Formula	Symmetry	Case	Functional	Remark	Result	measured
wurtzite CdSe	P63mc	at 1 GPa	DFT-LDA	-	hole mass (harmonic mean over directions) 0.137 m_e	CdSe (P63mc) at ambient pressure: hole mass = 0.6 m_e
SrMg2N2	P-3m1	+1.6% biaxial strain in the (0001) plane, other dimensions held	r2SCAN meta-GGA	-	hole mass (harmonic mean over directions) 0.530 m_e; energy relative to the unstrained cell 5.374 meV/atom; mean in-plane stress, positive in tension 3.787 GPa	-
zincblende CdTe	-	-0.5% biaxial strain in the (110) plane	r2SCAN+D4	-	hole mass (harmonic mean over directions) 0.209 m_e; energy relative to the unstrained cell 0.469 meV/atom; mean in-plane stress, positive in tension -0.331 GPa	unstrained CdTe (zincblende, F-43m): hole mass = 0.66 m_e
zincblende BAs	-	at 6 GPa	DFT (PBEsol)	-	hole mass (harmonic mean over directions) 0.232 m_e	-
3C-SiC	F4̄3m	-2.4% uniaxial strain along [110]	MS2	-	hole mass (harmonic mean over directions) 0.514 m_e; energy relative to the unstrained cell 9.525 meV/atom; uniaxial stress, positive in tension -12.41 GPa	unstrained SiC (3C, F-43m): hole mass = 0.45 m_e
BPSe₄	I4̄	-	DFT (PBE)	-	hole mass (harmonic mean over directions) 0.388 m_e	-
ZnBa₂N₂	I4/mmm	-	GLLB-SC	doubtful	hole mass (harmonic mean over directions) 0.959 m_e	-
HfPtSi	F-43m	-	DFT-LDA	-	hole mass (harmonic mean over directions) 0.440 m_e	-
cubic antiperovskite Ca₃NSb	-	+1.6% uniaxial strain along [001]	RPBE	-	hole mass (harmonic mean over directions) 0.179 m_e; energy relative to the unstrained cell 1.978 meV/atom; uniaxial stress, positive in tension 1.603 GPa	-
AlBN₂	P4̄m2	+1.5% shear strain between [001] and [100]	DFT (PBEsol)	doubtful	hole mass (harmonic mean over directions) 0.875 m_e	-
2H-InCuO₂	-	-	DFT (PBE)	doubtful: the gap is so narrow that the bands may be inverted	hole mass (harmonic mean over directions) 2.814 m_e	-
half-Heusler PtHfGe	F4̄3m	+2.4% uniaxial strain along [001]	r2SCAN meta-GGA	-	hole mass (harmonic mean over directions) 0.297 m_e; energy relative to the unstrained cell 4.388 meV/atom; uniaxial stress, positive in tension 3.058 GPa	-
zincblende BeS	F4̄3m	at 9 GPa	DFT (PBEsol)	-	hole mass (harmonic mean over directions) 0.435 m_e; shear modulus (Hill average) 71.96 GPa; Young's modulus (Hill average) 182.3 GPa; elastic constant C11 195.9 GPa; elastic constant C12 97.45 GPa	-
SnSiO₄	I4̄	-	DFT (PBEsol)	doubtful	hole mass (harmonic mean over directions) 4.394 m_e	-
rocksalt CaSe	Fm3̄m	at 3 GPa	optB88-vdW	-	hole mass (harmonic mean over directions) 0.388 m_e	-
cubic AlAs	-	at 6 GPa	r2SCAN meta-GGA	-	hole mass (harmonic mean over directions) 0.286 m_e	-
B1 SrS	-	+1% uniaxial strain along [001], other dimensions held	DFT (PBEsol)	-	hole mass (harmonic mean over directions) 0.505 m_e; energy relative to the unstrained cell 0.940 meV/atom; uniaxial stress, positive in tension 1.153 GPa	-
AlGaInP₃	P3m1	-	DFT-LDA	-	hole mass (harmonic mean over directions) 0.233 m_e	-
MgNaAs	P4/nmm	-1% biaxial strain in the (001) plane	DFT-LDA	-	hole mass (harmonic mean over directions) 0.494 m_e; energy relative to the unstrained cell 1.155 meV/atom; mean in-plane stress, positive in tension -0.829 GPa	-
w-BN	P6₃mc	-0.8% biaxial strain in the (11-20) plane	mBJ	-	hole mass (harmonic mean over directions) 0.709 m_e	-
Zn₂CaP₂	P3̄m1	-	r2SCAN meta-GGA	-	hole mass (harmonic mean over directions) 0.243 m_e	-
KMgP	P4/nmm	-	LDA (VWN)	doubtful	hole mass (harmonic mean over directions) 0.722 m_e	-
O3-RhNaO₂	-	-1.5% biaxial strain in the (0001) plane	WC	-	hole mass (harmonic mean over directions) 3.613 m_e; energy relative to the unstrained cell 4.663 meV/atom; mean in-plane stress, positive in tension -4.656 GPa	-
Ga₄AsP₃	P4̄3m	-	DFT (PBEsol)	-	hole mass (harmonic mean over directions) 0.176 m_e; shear modulus (Hill average) 50.56 GPa; Young's modulus (Hill average) 125.5 GPa; highest zone-centre vibration of the computed cell 350.3 cm⁻¹; energy of mixing from GaAs and GaP in the F-43m structure 6.413 meV/atom; Poisson's ratio (Hill average) 0.241	-
zinc-blende ZnSe	F-43m	+2.25% biaxial strain in the (001) plane, other dimensions held	DFT (PBEsol)	-	hole mass (harmonic mean over directions) 0.199 m_e; energy relative to the unstrained cell 8.037 meV/atom; mean in-plane stress, positive in tension 2.906 GPa	unstrained ZnSe (zincblende, F-43m): hole mass = 0.6 m_e (300 K)
C	Fd-3m	+1.6% biaxial strain in the (001) plane	DFT (PBEsol)	-	hole mass (harmonic mean over directions) 0.323 m_e; energy relative to the unstrained cell 8.327 meV/atom; mean in-plane stress, positive in tension 17.80 GPa	unstrained C (diamond, Fd-3m): hole mass = 1.1 m_e (300 K)
GeSiC₂	P6̄m2	-	r2SCAN+D3(BJ)	-	hole mass (harmonic mean over directions) 0.542 m_e	-
AlGaP₂	P4̄m2	+2.4% biaxial strain in the (110) plane	DFT-LDA	-	hole mass (harmonic mean over directions) 0.255 m_e; energy relative to the unstrained cell 9.229 meV/atom; mean in-plane stress, positive in tension 3.072 GPa	-
Na3LiBr4	Pm-3m	-	SCAN	-	hole mass (harmonic mean over directions) 1.001 m_e	-
antifluorite Rb2Se	Fm-3m	-0.75% biaxial strain in the (001) plane	r2SCAN meta-GGA	doubtful	hole mass (harmonic mean over directions) 2.602 m_e	-
BeCdSSe	P3m1	-	DFT (PBE)	-	hole mass (harmonic mean over directions) 0.370 m_e	-
HgMgS₂	P4̄m2	-	WC	-	hole mass (harmonic mean over directions) 0.339 m_e	-